CGe8Sn5 (#8) by SOGGA → calculated gap between filled and empty levels 0.000 eV
MgSe2Zn (#8), Al substituting for Zn (site 1 of 4), 1-in-8 replacement by optB86b-vdW (remark: doubtful: it includes the strain energy of another functional's geometry) → substitution energy 0.80 eV
Nb2O8TaW (#44) by r2SCAN+D3(BJ) → formation energy -2.36 eV/atom
Ba5Ca (P4/mmm) by r2SCAN+SOC (remark: doubtful: it includes the strain energy of another functional's geometry) → formation energy 0.02 eV/atom
Bi2GaHf6 (#189) by PET-OMAD-S (machine-learned potential) → formation energy -0.31 eV/atom
AgCu2GaS4 (#31), neutral vacancy on the Cu sublattice, 32-atom supercell, elemental reference states by DFT-HSE06 (remark: doubtful: it includes the strain energy of another functional's geometry) → formation energy 2.55 eV
Ga2Pt2ScSr (#164) by DFT-HSE06 (remark: doubtful: it includes the strain energy of another functional's geometry) → formation energy -1.07 eV/atom
C2TiV, (11-20) film, ~7 Å thick, indexed on the ordered crystal's axes by DFT-PBEsol → lattice constant a 5.161 Å, lattice constant b 9.646 Å, mean distance to the nearest neighbour 1.930 Å, height between the outermost atoms 6.071 Å
MgNi2 (#227), Mn substituting for Ni, 1-in-16 replacement by TM (remark: doubtful: it includes the strain energy of another functional's geometry) → substitution energy 0.31 eV
HfZrTiPtS8 (P2/m) by HSE06+D3 → mean distance from Zr to its 6 nearest neighbours 2.532 Å, mean distance from Hf to its 6 nearest neighbours 2.514 Å
Hf3TaNb2C6 (C2/m), (010) surface, 14.4 Å film by BEEF-vdW → density of states within about 0.2 eV of the Fermi level 0.318 states/eV per atom
GePt4Y (#51), (001) face, 6.8 Å thick film by DFT-PBEsol (remark: doubtful) → density of states within about 0.2 eV of the Fermi level 0.472 states/eV per atom
CuSe2Y (#14), neutral Li interstitial, 32-atom supercell, elemental reference states by optB88-vdW (remark: doubtful: it includes the strain energy of another functional's geometry) → formation energy 0.13 eV
LiC2HO2 (#2), (010) face, 9.4 Å thick film by N12 → surface energy 0.26 J/m2
C2F3Sc4 (#164), sheet, 1-layer by DFT-r2SCAN → density of states within about 0.2 eV of the Fermi level 0.299 states/eV per atom
GaMn (#166), vanadium substituting for Mn (site 1 of 3), 1-in-13 replacement by SevenNet-0 (machine-learned potential) → substitution energy -0.60 eV
OP3S4Sc8 (#166), Se substituting for P, 1-in-6 replacement by DFT-r2SCAN → substitution energy 0.13 eV
Au4Ga8Mn3Re (#42) by MACE-MPA-0 (machine-learned potential) → volume 16.3 Å³/atom
MnSb2Yb (#129) by MS1 (remark: 4f levels left out; 4f moments left out) → calculated gap between filled and empty levels 0.000 eV
Co3Fe4 (#166), (0001) face, 17.0 Å thick film by r2SCAN+rVV10 → work function 4.06 eV
Al4In2P5Sb (#156), neutral Cu interstitial, cell size N_atoms = 36 by DFT-r2SCAN → largest shift of a host atom 0.153 Å
C2Ge7Si5 (#160), neutral C self-interstitial, 42-atom supercell, elemental reference states by SevenNet-l3i5 (machine-learned potential) → formation energy 0.48 eV
AgGa7 (Fm-3m), neutral Ga interstitial, 32-atom cell by DFT (LDA) → density of states within about 0.4 eV of the Fermi level 0.385 states/eV per atom
Ta6Nb (R-3) by HSE12s → density of states within about 0.2 eV of the Fermi level 1.215 states/eV per atom
Ni2Se3 (#167), (0001) face, 10.4 Å thick film by PBEsol+DMFT → largest lasting moment of a d shell in the paramagnet 0.133 μB, largest instantaneous moment of a d shell 1.086 μB, mass enhancement of the quasiparticles 1.193
Y6NiBr10 (P-1), (010) surface, 8.1 Å film by DFT-r2SCAN → electron affinity 3.25 eV
Cl6LuNa3 (#148), neutral Lu antisite on the Na site (site 1 of 2), cell size N_atoms = 30 by vdW-DF-C09 → net spin moment of the cell 2 μB, largest spin moment on one atom 0.714 μB
Cd3HgS3Se (#38) by WC → mean electron effective mass 0.06 m_e
InRh4Se8 (#216) by MACE-MPA-0 (machine-learned potential) → volume 23.8 Å³/atom
Ag3Cu2LiP2S8 (#5) by DFT-HSE06 → density 4.064 g/cm³, mean distance to the nearest neighbour 2.203 Å, lattice constant a 7.890 Å, lattice constant b 10.07 Å, lattice constant c 7.979 Å, β of the conventional cell 90.32 °
K2Na2O4Pb (#12) by DFT-HSE06 → formation energy -1.22 eV/atom
F5K2Ti (#71), (100) face, 9.9 Å thick film by DFT-HSE06 → largest spin moment on one atom 0.782 μB